Computed values

formula; space group; theory; incompressibility [GPa]; experiment
Ti2SiO5; No. 141; r2SCAN+U; 191; -
scandium bismuth oxide (Sc4Bi2O); No. 139; r2SCAN+rVV10; 82; -
scandium ruthenium silicide (Sc3Ru2Si3); No. 63; r²SCAN; 137; -
strontium molybdenum oxide (SrMo2O7); No. 166; r²SCAN; 35; -
calcium tin nitride (CaSnN2); No. 33; r2SCAN+rVV10; 98; -
Au7Hg; P-6m2; r²SCAN; 141; -
Al3BC3; No. 165; r²SCAN; 159; Al3BC3 (phase not stated): bulk modulus 123 GPa (ceramic)
strontium protactinium oxide (Sr2Pa2O7); No. 227; r2SCAN+rVV10; 111; -
intermetallic Nb3Fe3Al2; No. 15; r²SCAN; 158; -
zinc hafnium nitride (ZnHfN2); No. 6; r²SCAN; 184; -
scandium tantalum nitride (ScTaN); No. 129; r²SCAN; 190; -
Na2Sr4(O2)5; No. 15; r²SCAN; 57; -
zirconium gallium germanide (ZrGa2Ge); No. 63; r²SCAN; 107; -
lead tungsten oxide (PbW2O8); No. 198; r²SCAN; 81; -
BaGe2; Pnma; PBEsol; 33; -
CsRb2Br2Cl; No. 139; r2SCAN+rVV10; 16; -